* a-InGaZnO (In:Ga:Zn = 1:3:2), Zn atom (bonded to 4 O; 3.80 Å from the defect) at interstitial H (charge -1; as a hydroxyl; nearest metals Ga at 2.4 Å, Zn at 2.5 Å, In at 3.1 Å, Ga at 3.4 Å and Zn at 3.7 Å): HSE06 on r2SCAN geometries (remark: such values missed their lab check; a learned potential made the glass; it may ionize in a larger cell; metals trap two of the electrons, and in HSE06 such forms are almost never as stable as charge +1) zinc-67 quadrupolar coupling C_Q -28.1 MHz
* amorphous In-Ga-Zn oxide (In:Ga:Zn = 3:1:1), O atom (bonded to 2 In and 1 Zn; 2.52 Å from the defect) at interstitial H (charge -1; as H on metal; nearest metals Zn at 1.7 Å, In at 1.9 Å, Zn at 2.3 Å, In at 2.7 Å and In at 3.3 Å): r2SCAN (remark: such values missed their lab check; a learned potential made the glass; usually not the lowest form at this charge; includes a lasting rearrangement of the glass) ¹⁷O quadrupolar coupling constant C_Q 3.75 MHz, EFG tensor asymmetry 0.48
* bare β-Si3N4(0001), band of the N-C stretch of CH2 bonded to C and N (mixed with the rock of CH3 bonded to N; rock of CH3 bonded to C; the 2nd highest in wavenumber of 3 such; 2 modes per cell) at the reacting site after the step Hf(NEtMe)4 → Hf(NEtMe)3* + NEtMe*, 1.5 nm² cell: PBEsol (remark: not checked against measurements; the product may have lower forms; rough, from few k-points) total in-plane IR intensity per cell (both components added) 53 km/mol
* gaseous SeO, name: selenium monoxide: PBE0-D3(BJ)//ωB97X-D3(BJ) (remark: not checked against measurements) VIE 10.23 eV, adiabatic ionisation energy 10.14 eV, EA_v 1.25 eV, VDE of the anion 1.51 eV
* bare TiSi2 (001) substrate (C54 phase), N atom (in C8H24N4Ta; bonded to 2 C and Ta, and to Ti of the surface; one of 2 alike) of reacted Ta(NMe2)5 (split into C8H24N4Ta (on Si and Ti) and C2H6N (on Ti)), adsorbate coverage of 0.64 per nm²: r2SCAN+rVV10 (remark: the thin slab distorts; the surface is metastable, as it has a lower form; other products may be lower) min. N-C bond distance 1.47 Å, maximum bond distance r_max(N–C) 1.48 Å, internuclear distance of the nitrogen-tantalum bond 2.31 Å, bond length between adsorbate N and surface Ti 2.14 Å, Δz above the uppermost heavy atom of the adsorbate-free surface 2.3 Å
* anatase (titanium dioxide), titanium-site magnesium, charge -1, spin 1/2, about C2v symmetry, nucleus: O with 3 Ti at 1.93 to 1.99 Å, 2.71 Å from the atom with the most spin, mean of 4 alike: r2SCAN on HSE06 geometries (remark: this charge is never the stable one; in a test radical the isotropic part was over 25% off the all-electron value) ¹⁷O isotropic hyperfine coupling constant -11.5 MHz, ¹⁷O axial hyperfine parameter b with A∥ = a + 2b -8.03 MHz
* W(110) with 5.3 Cl/nm² on the terrace, etch step *WOCl2 + *Cl → WOCl3(g) (the W is an adatom, and takes Cl from the terrace), surface unit cell of 1.13 nm²: r2SCAN+rVV10 (remark: not checked against measurements) reaction energy excluding product desorption 0.43 eV, reaction energy to the adsorbed product in its lowest form found 0.10 eV
* sinoite (disilicon dinitride oxide), ruthenium interstitial defect, growth conditions chosen to minimise the dopant's formation energy, Ru chemical potential 0 eV referenced to the element: r2SCAN with HSE06 band edges (remark: a lower state may be missing; an unsure finite-size correction; not checked against measurements) formation energy E_f of the defect with charge +3 for a Fermi level at the top of the valence band 0.59 eV, formation energy E_f of the defect with charge +2 for a Fermi level at the top of the valence band 0.50 eV, formation energy E_f of the defect with charge -3 for a Fermi level at the top of the valence band 20.42 eV, formation energy E_f of the defect with charge -4 for a Fermi level at the top of the valence band 27.55 eV
* gas-phase reaction La(dmamp)3 → La(dmamp)2 + dmamp, dmamp: 1-dimethylamino-2-methyl-2-propoxo: a collision-limit estimate on PBE0-D3(BJ) (remark: not checked against measurements; the functionals disagree widely) upper-limit estimate of log10(k∞ / s⁻¹) at T = 200 °C -32.0, upper-limit estimate of log10(k∞ / s⁻¹) at T = 300 °C -22.6, upper-limit estimate of log10(k∞ / s⁻¹) at T = 400 °C -16.0
* aqueous equilibrium [Al(H2O)6]³⁺ + P2O7⁴⁻ ⇌ [Al(HP2O7)(OH)(H2O)3]⁻ + 2 H2O, ligand, in any protonation state: pyrophosphate: r2SCAN-D4/SMD//B3LYP-D4 with 12 explicit outer waters (remark: the same calculation in ωB97M-V/SMD missed its lab check; the method's mean absolute error on like measurements is 1.9 log units) common logarithm of the equilibrium binding constant at 25 °C 15.3
* otherwise unpassivated Si(001)-(2×1), reaction SiHCl* → Si* + HCl(g) (elimination from an adsorbed fragment; the group's Cl leaves with one of its own H atoms) bridging neighbouring atoms of two dimers in one row (Si and Si), surface cell area 2.36 nm²: r2SCAN+rVV10 (remark: the saddle covers only part of the step) E_ZPE(TS) − E_ZPE(initial state) -0.04 eV
* single Au atom on freestanding 1H-TaS2 monolayer with an S divacancy formed by removing the top and bottom S atoms of one column, activated state for permeation through the membrane: rev-vdW-DF2 perpendicular distance from the mid-plane of the sheet 0.04 Å, Bader charge of Au -0.74 e, atomic moment of gold by Hirshfeld analysis 0.00 μB, spin moment of the whole cell (N↑ − N↓) 0 μB, minimum Au–Ta separation 2.52 Å, deformation energy, E_def, of the 2D sheet 1.34 eV